DFT results

TlCu(SeO4)(OH) [P2_1/m] | r2SCAN+rVV10 | magnitude of the Cu spin magnetic moment with spin-orbit coupling: 0.69 Bohr magnetons